Computed values

TiGa2Al [I-4m2], on the lattice of ZrGa2Al by DFT (PBEsol) => ρab (phonon-limited, 300 K) 14.42 micro-ohm cm, 300 K lattice-scattering resistivity along c 17.48 micro-ohm cm, λ 0.241, mean free path le of conduction electrons at 300 K 10.37 nm
YGaAl2N4 [Pmm2, orthorhombic] by DFT (PBEsol) => lowest zone-centre optic mode frequency (negative when imaginary) 127.2 cm⁻¹, orientationally averaged electronic relative permittivity εr,∞ 5.973, zero-frequency electronic refractive index (directional average) 2.444
Tl2HfCl2Br4 [C2/m] by r2SCAN meta-GGA (remark: doubtful) => direction-averaged hole mass mh (harmonic mean) 1.020 m0
BaCd2Sb2 [Fmmm, orthorhombic] by HSE06 hybrid DFT => calculated bandgap 0.00 eV
ordered Mg0.4Hg0.2Zn0.4Se [R3m, rhombohedral] by PET-OMat-S (machine-learned potential) (remark: without LO-TO splitting) => top zone-centre optical mode 312 cm⁻¹
CuAl3 [C2/c] by N12 => calculated bandgap 0.00 eV
LiCu2AsS4 [I-42m, tetragonal] by SevenNet-0 (machine-learned potential) => bulk modulus 48 GPa
SnHgZn3S3Te2 [Cm, monoclinic] by r2SCANh => calculated lowest direct bandgap 1.807 eV
TiMoSi4C6 [Pmm2, orthorhombic] by HISS => average DOS within approximately ±0.4 eV of the Fermi level 0.136 states/eV per atom
Zr3IrZnNiAl3 [P-6, hexagonal] by TPSS => ΔHf -0.69 eV/atom
Ca2SiO4 [Pbam] by AM05 => calculated lowest direct bandgap 3.581 eV
Ir3Co [Pm-3m, cubic] by HSE12s (remark: doubtful: a missing or small moment may come from starting with too little spin, or none) => average DOS within approximately ±0.2 eV of the Fermi level 0.928 states/eV per atom, average Fermi velocity 4.518 10⁵ m/s
ordered Zn0.75Cd0.25Te [Amm2, orthorhombic] by r2SCAN meta-GGA => volume per atom 31.8 Å³ per atom
Ca2Li3Ga [Cm], on the lattice of Ca2Au3Ga by r2SCAN meta-GGA => average nearest-neighbour interatomic distance 2.748 Å, mean first-shell distance at the Li site 3.043 Å
Na2CsNbO4 [I-42m, tetragonal], in the Na2TlNbO4 lattice by GAM => lowest zone-centre optic mode frequency (negative when imaginary) 94.58 cm⁻¹, orientationally averaged electronic relative permittivity εr,∞ 2.898, zero-frequency electronic refractive index (directional average) 1.702, birefringence (ne − no) 0.006
HfCu2 [P6/mmm, hexagonal], ε_biax = +0.75% in the (0001) plane by r2SCAN meta-GGA => volume per atom 14.9 Å³ per atom
SrRhGa6 [P4/mmm, tetragonal] by MS-PBEl => average DOS within approximately ±0.2 eV of the Fermi level 0.321 states/eV per atom
ordered PdAl0.75Ga0.25 [Im-3m, cubic] by HSE06 hybrid DFT => average DOS within approximately ±0.4 eV of the Fermi level 0.258 states/eV per atom, highest Γ-point phonon frequency of the simulation cell 270.2 cm⁻¹, mixing enthalpy with respect to Pm-3m PdAl and Pm-3m PdGa 1.415 meV/atom
MgYPdGa [F-43m, cubic] by r2SCAN meta-GGA (remark: doubtful: two programs disagree under PBEsol) => λ 1.172
La2MgZnN [P4/mmm, tetragonal], under 3 GPa pressure by HISS (remark: without LO-TO splitting) => top zone-centre optical mode 559 cm⁻¹
Ti2AgCu [P4mm, tetragonal] by r2SCAN meta-GGA => calculated bandgap 0.00 eV
beta-trisilicon tetranitride, sheared by +2.25% between the [0001] and [11-20] axes by DFT (PBEsol) => calculated lowest direct bandgap 4.396 eV [measured: unstrained Si3N4 (c (cubic), Fd-3m): band gap = 4.8 eV]
BeZn2S3 [Imm2, orthorhombic] by TM (remark: doubtful: the cell isn't fully relaxed) => electron effective mass m* 0.40 m0
ordered In0.5Al0.5S [Cc, monoclinic] by HSE06 hybrid DFT => calculated lowest direct bandgap 1.823 eV